{"formula": "Mo", "sg": "Im-3m", "case": "ordered alloy formed by replacing 1 out of every 16 Mo atoms with Cd, uncharged Mo15Cd ordered cell, symmetry Pm-3m, pulled along [100] under uniaxial stress", "xc": "r²SCAN", "distance between the Mo-Mo neighbours that the load stretches most (at 11.2% tensile strain) [Å]": 3.671, "distance between the Mo-Mo neighbours that the load stretches most (at 12.5% tensile strain) [Å]": 3.729, "distance between the Mo-Mo neighbours that the load stretches most (at 13.8% tensile strain) [Å]": 3.789, "distance between the Mo-Mo neighbours that the load stretches most (at 15% tensile strain) [Å]": 3.842}